Computed values

PET-OMat-S (machine-learned potential) run on TiCoNiZn [F-43m] finished: polycrystalline shear modulus in the Voigt-Reuss-Hill approximation = 47.46 GPa, aggregate Young's modulus Y (VRH) = 129.6 GPa, elastic constant C11 = 180.1 GPa, elastic constant C12 = 149.6 GPa, elastic constant C44 = 96.64 GPa, Poisson's ratio (Voigt–Reuss–Hill average) = 0.365
MACE-MPA-0+D3(BJ) (machine-learned potential) run on Ir5Ta4As5 [I-4, tetragonal] finished: polycrystalline shear modulus in the Voigt-Reuss-Hill approximation = 21.54 GPa, aggregate Young's modulus Y (VRH) = 62.34 GPa, elastic constant C11 = 224.6 GPa, elastic constant C12 = 182.0 GPa, elastic constant C13 = 180.8 GPa, elastic constant C33 = 223.8 GPa
GGA-PBEsol run on Zn5SeTe4 [I-4m2] finished: polycrystalline shear modulus in the Voigt-Reuss-Hill approximation = 24.79 GPa, aggregate Young's modulus Y (VRH) = 64.31 GPa, elastic constant C11 = 91.99 GPa, elastic constant C12 = 24.86 GPa, elastic constant C13 = 42.04 GPa
MACE-MPA-0 (machine-learned potential) run on ordered Si0.5Ge0.5 [P63mc, hexagonal] finished: polycrystalline shear modulus in the Voigt-Reuss-Hill approximation = 43.90 GPa, aggregate Young's modulus Y (VRH) = 110.3 GPa, elastic constant C11 = 136.9 GPa, elastic constant C12 = 51.32 GPa, elastic constant C13 = 37.48 GPa, elastic constant C33 = 153.8 GPa